First-principles data

Within DFT (r2SCAN), WCrRuPt [Pmmm, No. 47] is found to have a plasma frequency ωp of 4.79 eV, a Fermi velocity vF (rms) of 5.21 ×10⁵ m/s, a ρλ of 12.1 ×10⁻¹⁶ Ω m², a lowest free-carrier plasma energy of 4.26 eV, a max. plasma freq. of 5.32 eV and a resistivity–mean free path product along the best axis of 9.95 ×10⁻¹⁶ Ω m².